{"compound": "triclinic ordered Hf0.875Zr0.125O2", "space_group": "P1", "method": "r2SCAN meta-GGA", "percent change of axes for 1 percent of volume (a)": 0.32, "percent change of axes for 1 percent of volume (b)": 0.32, "percent change of axes for 1 percent of volume (c)": 0.33}
{"compound": "Ba2ZnPN", "space_group": "P21/m", "method": "r2SCAN+rVV10", "percent change of axes for 1 percent of volume (a)": 0.37, "percent change of axes for 1 percent of volume (b)": 0.26, "percent change of axes for 1 percent of volume (c)": 0.42}
{"compound": "orthorhombic NiB", "space_group": "Cmcm", "method": "r2SCAN meta-GGA", "percent change of axes for 1 percent of volume (a)": 0.46, "percent change of axes for 1 percent of volume (b)": 0.24, "percent change of axes for 1 percent of volume (c)": 0.31}
{"compound": "CaAlTaO5", "space_group": "C2/c", "method": "r2SCAN meta-GGA", "percent change of axes for 1 percent of volume (a)": 0.63, "percent change of axes for 1 percent of volume (b)": 0.15, "percent change of axes for 1 percent of volume (c)": 0.39}
{"compound": "rhombohedral YSiO", "space_group": "R-3m", "method": "r2SCAN meta-GGA", "percent change of axes for 1 percent of volume (a)": 0.30, "percent change of axes for 1 percent of volume (c)": 0.40}
{"compound": "rhombohedral Ir3ScSi7", "space_group": "R-3c", "method": "r2SCAN meta-GGA", "percent change of axes for 1 percent of volume (a)": 0.33, "percent change of axes for 1 percent of volume (c)": 0.34}
{"compound": "orthorhombic Nb4B3C2", "space_group": "Cmcm", "method": "r2SCAN meta-GGA", "percent change of axes for 1 percent of volume (a)": 0.34, "percent change of axes for 1 percent of volume (b)": 0.34, "percent change of axes for 1 percent of volume (c)": 0.32}
{"compound": "μ-Nb6Co7", "space_group": "R-3m", "method": "r2SCAN meta-GGA", "percent change of axes for 1 percent of volume (a)": 0.33, "percent change of axes for 1 percent of volume (c)": 0.35}